Computed values

Formula & System & Functional & Result \\
\hline
monoclinic HfO$_{2}$ & C–W complex (CO–WHf), charge -1, spin 1/2, on the O site with 4 Hf at a mean 2.20 Å, about C1 symmetry, nucleus: O with 1 W at 2.00 Å and 2 Hf at 2.05 to 2.12 Å, 2.0 Å from the atom with the most spin & DD-PBE0 on HSE06 geometries & isotropic ¹⁷O hyperfine constant A$_{iso}$ 3.28 MHz; ¹⁷O dipolar hyperfine coupling T (A∥ = a$_{iso}$ + 2T) -6.02 MHz; ¹⁷O quadrupolar coupling constant C$_{Q}$ -2.43 MHz; Voronoi atomic spin population ρ 0.059 electrons \\
α-Al$_{2}$O$_{3}$ & C–Ca complex (CAl–CaAl), charge -3, spin 1/2, about C1 symmetry, nucleus: O with 1 C at 1.46 Å and 3 Al at 1.88 to 2.07 Å, 1.46 Å from the atom with the most spin & DFT-HSE06 & isotropic ¹⁷O hyperfine constant A$_{iso}$ -16.8 MHz; ¹⁷O dipolar hyperfine coupling T (A∥ = a$_{iso}$ + 2T) -9.18 MHz; ¹⁷O quadrupolar coupling constant C$_{Q}$ -6.26 MHz; EFG asymmetry parameter η 0.55; Voronoi atomic spin population ρ 0.052 electrons; s contribution to the site's PAW-sphere spin magnetisation 0.002 electrons \\